Compound; Space group; System; Theory; Result
Nb3ZnIn2; P4/mmm; at p = 6 GPa; r2SCAN; "a 2.892 Å; unit-cell edge length c 12.58 Å; ρ_calc 9.055 g/cm^3; ⟨dNN⟩ 2.823 Å; shortest Zn nearest-neighbour distance 2.754 Å; d_max from Zn to its first coordination shell 2.892 Å"
BaSrAu2Sn; C2; Imm2 chemical order, 100% hetero-pairs; r2SCAN; computed bandgap 0.00 eV